Calculated properties

Within RPBE ΔSCF on r²SCAN+rVV10 geometries, a surface Ti atom (bonded to 5 N, and to Cl of the adsorbate; 0.1 Å below the adsorbate-free surface's top heavy atom; one of 2 alike) beside reacted SiH2Cl2 (split into ClH2Si (on Ti) and Cl (on Ti)) on clean TiN(100) (coverage 0.86 per nm²) (remark: its lab check passed, but had no case like this; other products may be lower) is found to have a Ti 2p3/2 CLS relative to the substrate component of 0.20 eV.